Simulation summary

diamond (C), ε_biax = -3% in the (001) plane by DFT (PBEsol) → orientationally averaged effective hole mass (harmonic average) 0.324 mₑ, ΔE vs. the undeformed cell 39.72 meV atom⁻¹, mean in-plane normal stress in the tension-positive convention -39.31 GPa; vs lab value: C (diamond, Fd-3m): hole mass 1.1 m_e (single crystal, 1e+16 carriers per cm³, 300 K, type IIb, p-type, optical)
MgCdSn2O6 in R3, +2% biaxial strain in the (0001) plane, other dimensions held by DFT (PBE) → orientationally averaged effective hole mass (harmonic average) 2.489 mₑ, mean in-plane normal stress in the tension-positive convention 6.859 GPa
ScInO3 in R3c, ε_biax = -1.5% in the (10-10) plane by TPSS (remark: doubtful) → orientationally averaged effective hole mass (harmonic average) 2.127 mₑ
BaSrTi2O6 in I4mm, sheared by +4.5% between the [001] and [100] axes by DFT (PBE) (remark: doubtful) → orientationally averaged effective hole mass (harmonic average) 1.298 mₑ
Li2HfWO6 in C2 by DFT (PBE) (remark: doubtful) → orientationally averaged effective hole mass (harmonic average) 2.140 mₑ
alpha-LiH2N in I-4, -4.5% (110) biaxial strain, out-of-plane dimension fixed by r2SCAN meta-GGA (remark: doubtful: two programs disagree under PBEsol) → orientationally averaged effective hole mass (harmonic average) 4.318 mₑ
ordered In0.6Al0.4P in I-4m2 by AM05 → orientationally averaged effective hole mass (harmonic average) 0.239 mₑ
Ba2HfPbO6 in P4/mmm, ε_biax = +0.75% in the (001) plane by SCAN (remark: doubtful) → orientationally averaged effective hole mass (harmonic average) 1.560 mₑ
ordered Hf0.75Ti0.25O2 in P4/mmm by optB86b-vdW+U (remark: doubtful) → orientationally averaged effective hole mass (harmonic average) 0.666 mₑ
MgO, ε_biax = +2.4% in the (001) plane by DFT (PBEsol) → orientationally averaged effective hole mass (harmonic average) 0.814 mₑ, ΔE vs. the undeformed cell 9.796 meV atom⁻¹, mean in-plane normal stress in the tension-positive convention 6.903 GPa
CdHgZn3S5 in R3m, +1.6% biaxial strain in the (0001) plane, other dimensions held by WC → orientationally averaged effective hole mass (harmonic average) 0.340 mₑ, ΔE vs. the undeformed cell 4.996 meV atom⁻¹, mean in-plane normal stress in the tension-positive convention 2.219 GPa
Cu3AgCl4 in P-43m by DFT (PBEsol) → orientationally averaged effective hole mass (harmonic average) 0.659 mₑ, arithmetic mean of the Voigt and Reuss shear moduli 5.39 GPa, Hill Young's modulus EH 15.66 GPa, elastic stiffness constant C11 62.16 GPa, elastic stiffness constant C12 52.89 GPa
ordered Ga0.5Al0.5P in R3m, under uniaxial strain of +3% in the [1-100] direction by GLLB-SC → orientationally averaged effective hole mass (harmonic average) 0.300 mₑ
TaVO5 in P21/m, under uniaxial strain of -2% in the [100] direction by DFT (PBEsol) → orientationally averaged effective hole mass (harmonic average) 2.225 mₑ, ΔE vs. the undeformed cell 6.020 meV atom⁻¹, axial stress under uniaxial loading (tensile positive) -8.231 GPa
YScAl2O6 in R3 by DFT (PBEsol) (remark: doubtful) → orientationally averaged effective hole mass (harmonic average) 1.792 mₑ
Cu2MnHfS4 in I-42m by DFT (PBEsol) (remark: not the ground state) → orientationally averaged effective hole mass (harmonic average) 0.583 mₑ, maximum atom-resolved spin moment 4.031 μ_B
LaBiAl2O6 in P-3m1, on the lattice of LaYAl2O6 by revPBE → orientationally averaged effective hole mass (harmonic average) 1.924 mₑ
HfPtS4 in P2/m, under uniaxial strain of +1.6% in the [001] direction, other dimensions fixed by rev-vdW-DF2 (remark: doubtful) → orientationally averaged effective hole mass (harmonic average) 0.656 mₑ
Cd3ZnS2Se2 in Cmm2 by PBEsol+SOC → orientationally averaged effective hole mass (harmonic average) 0.207 mₑ
TiO2(B) by DFT (PBEsol) → orientationally averaged effective hole mass (harmonic average) 3.755 mₑ; vs lab value: TiO2 (anatase, I41/amd): hole mass 0.8 m_e
SrTiO3 in Imma, ε_biax = -1.6% in the (001) plane by r2SCAN+rVV10 (remark: doubtful) → orientationally averaged effective hole mass (harmonic average) 1.475 mₑ
ordered Hg0.5Zn0.5S in P2, under uniaxial strain of +2.4% in the [001] direction by DFT (PBEsol) (remark: doubtful: the gap is so narrow that the bands may be inverted) → orientationally averaged effective hole mass (harmonic average) 0.678 mₑ
CuSbBr4, two-dimensional structure by DFT (PBEsol) → orientationally averaged effective hole mass (harmonic average) 0.941 mₑ
BaCaRe2H18 in P-3m1, +3.6% uniaxial strain along [0001] by DFT (PBE) → orientationally averaged effective hole mass (harmonic average) 0.676 mₑ, ΔE vs. the undeformed cell 1.946 meV atom⁻¹, axial stress under uniaxial loading (tensile positive) 2.380 GPa